Calculated properties

Compound, Symmetry, System, Method, a-axis lattice constant [Å], b-axis lattice constant [Å], Unit-cell parameter c [Å], Mean dopant-site bond length (CN = 6) [Å], Relative change in mean atomic volume [%]
TaNbP2, Cm, "Ti substituting for Ta (site 2 of 2), 25% Ti", r²SCAN, 11.88, 3.327, 6.662, 2.519, -0.263